Crystal & System & Theory & Remark & Gibbs free energy of intermediate 7 (adduct) relative to the separated reactants at 25 °C [kJ mol⁻¹] & Gibbs energy of the eighth transition state relative to the separated reactants (H transfer, 25 °C) [kJ/mol] & Gibbs energy of the eighth intermediate relative to the separated reactants (adduct, 25 °C) [kJ/mol] & Gibbs energy of the ninth transition state relative to the separated reactants (Si-N breaks, 25 °C) [kJ/mol] & G(product complex) − G(separated reactants) at 25 °C [kJ mol⁻¹] \\
\hline
H$_{3}$PO$_{4}$-promoted Si–N hydrolysis of the silicon nitride model cluster Si(NH$_{2}$)$_{2}$(OH)-N(SiH$_{3}$)$_{2}$ in water & 3 further explicit waters, etchant at 1 mol/L, associative path & r²SCAN-D4/SMD//B3LYP-D4 & this method missed its lab check & -15.9 & -2.0 & -35.3 & -26.1 & -84.5 \\